Computed values

crystal, symmetry, case, method, real part of the film's complex refractive index at 193 nm, imaginary part of the film's refractive index at 193 nm
Ni2FeS2, C2, "gap: HSE06, wavelength: 193, period: 100, width: 30, height: 150", "r2SCAN, with independent particles", 2.12, 1.51
Pb2ScSbO6 (lead scandium antimonate), "R3, #146", "gap: HSE06, wavelength: 193, period: 100, width: 30, height: 150", "r2SCAN with the gap of HSE06, with independent particles", 2.18, 1.27
CaDyTiNbO4N2, P21, "gap: HSE06, wavelength: 193, period: 100, width: 30, height: 150", "r2SCAN with the gap of HSE06, with independent particles", 2.16, 1.21
Sb3AsO6, "P21, #4", "gap: G0W0, wavelength: 193, period: 100, width: 30, height: 150", "r2SCAN+rVV10 with the gap of G0W0@r2SCAN, with independent particles", 2.61, 1.18
MgHfTe2Br2, P-3m1, "gap: HSE06, wavelength: 193, period: 100, width: 30, height: 150", "r2SCAN+D4, with independent particles", 2.09, 1.06
FeGa2N3, Cmc21, "gap: G0W0, wavelength: 193, period: 100, width: 30, height: 150", "r2SCAN with the gap of VASP's G0W0@r2SCAN, with independent particles", 2.09, 0.97
CdZn2TeI2Br2, "I-4m2, #119", "gap: HSE06, wavelength: 193, period: 100, width: 30, height: 150", "r2SCAN with the gap of HSE06, with independent particles", 2.21, 1.27
Nb5SiSb2, "I4/mcm, #140", "gap: HSE06, wavelength: 193, period: 100, width: 30, height: 150", "r2SCAN+rVV10, with independent particles", 2.38, 2.14